DFT results

We ran r2SCAN meta-GGA on Zn₄AgCa₅ (space group P4/mmm) and found that its spectral width of the hyperbolic regime is 0.00 eV and its interband ε2 averaged over 800–2500 nm is 13.

We ran r2SCAN meta-GGA on LaMg6Ge2 (space group P4/mmm) and found that its spectral width of the hyperbolic regime is 0.00 eV and its interband ε2 averaged over 800–2500 nm is 48.

We ran r2SCAN meta-GGA on Al₃Au₈La₃ (space group C2/m) and found that its spectral width of the hyperbolic regime is 0.00 eV and its interband ε2 averaged over 800–2500 nm is 45.

We ran r2SCAN meta-GGA on dhcp Pr (space group P6₃/mmc) and found that its spectral width of the hyperbolic regime is 0.00 eV and its interband ε2 averaged over 800–2500 nm is 43.

We ran r2SCAN+rVV10 on La₆As₂Te₃S (space group C2/m) and found that its spectral width of the hyperbolic regime is 0.00 eV and its interband ε2 averaged over 800–2500 nm is 13.

When Pd₈SiBi₂ (space group C2/m) is calculated with r2SCAN meta-GGA, the spectral width of the hyperbolic regime is 0.00 eV and the interband ε2 averaged over 800–2500 nm is 39.

We ran r2SCAN meta-GGA on GaCu₅ (space group P-62m) and found that its spectral width of the hyperbolic regime is 0.00 eV and its interband ε2 averaged over 800–2500 nm is 29.

When ZnRu₂Y₄ (space group R-3m) is calculated with r2SCAN meta-GGA, the spectral width of the hyperbolic regime is 0.00 eV and the interband ε2 averaged over 800–2500 nm is 30.